DFT results

Calculations on the reaction Zn-O + H2 → Zn-H + H-O of one molecule with one Zn-O bond in amorphous phase of InGaZnO4 (at one 1.99 Å bond picked for a low product, with the attacked Zn bonded to 4 O, and the leaving O to 1 Ga, 1 Zn and 1 In at angles of 100° and 116° to the bond) with PBE0-D3(BJ) on r²SCAN+rVV10 geometries (remark: a learned potential made the glass) yield a computed zone-centre energy gap of the cell prior to the molecule's arrival of 3.42 eV and a computed Γ-point band gap of the supercell in the pre-reaction complex of 3.42 eV.
With PBE0-D3(BJ) on r²SCAN+rVV10 geometries, we obtain for the reaction Si-O + HF → Si-F + H-O of one molecule with one Si-O bond in amorphous phase of La2Si2O7 (at a typical Si–O–Si linkage of 118°, breaking bond 1.66 Å, target Si bonded to 4 O, leaving O to 2 Si) (remark: a learned potential made the glass; the highest of 2 saddles; the attacked bond doesn't fully break) a computed zone-center band gap of the transition-state supercell of 6.90 eV.